DFT results

With DFT (PBEsol), we obtain for ordered In0.5Ga0.5Se (P4/mmm) (ε_biax = +3% in the (001) plane) a perpendicular strain ε_⊥ along the (001) normal of -2.576 %.
With DFT (PBEsol), we obtain for SnBa3S5 (I4/mcm) (ε_biax = +1% in the (001) plane) a perpendicular strain ε_⊥ along the (001) normal of -0.914 %.
Calculations on β-Ta (P4_2/mnm) (ε_biax = -1% in the (001) plane) with DFT (PBE) yield a perpendicular strain ε_⊥ along the (001) normal of 1.020 %.
Calculations on Rh2LaAs2 (P4/nmm) (ε_biax = +1.5% in the (001) plane) with r2SCAN meta-GGA yield a perpendicular strain ε_⊥ along the (001) normal of -1.705 %.
With DFT (PBE), we obtain for ZrTaC2 (P4/mmm) (+0.8% biaxial strain in the (001) plane) a perpendicular strain ε_⊥ along the (001) normal of -0.299 %.
Calculations on ordered Ge0.5Si2.5N4 (I-4) (ε_biax = +2% in the (001) plane) with DFT (PBEsol) yield a perpendicular strain ε_⊥ along the (001) normal of -2.191 %.
With r2SCAN+D3(BJ), we obtain for HgBr2 (P4_2/nmc) (ε_biax = -2% in the (001) plane) a perpendicular strain ε_⊥ along the (001) normal of 3.388 %.
Calculations on NiPtCoFe3 (P4mm) (ε_biax = +1% in the (001) plane) with DFT (PBEsol) yield a perpendicular strain ε_⊥ along the (001) normal of -1.386 %.